DFT results

- As₄GaIn₅PSb (#6): DFT (PBE) lattice constant a 7.552 Å, lattice constant b 4.339 Å, lattice constant c 10.68 Å, density 5.204 g/cm³, mean distance to the nearest neighbour 2.621 Å, β of the conventional cell 90.11 °
- Pb2TiHfO6 (P4/mmm), at 2 GPa: DFT (r2SCAN) lattice constant a 4.034 Å, lattice constant c 7.990 Å, density 9.408 g/cm³, mean distance to the nearest neighbour 2.138 Å, shortest distance from O to its first shell of neighbours 1.915 Å, longest distance from O to its first shell of neighbours 2.080 Å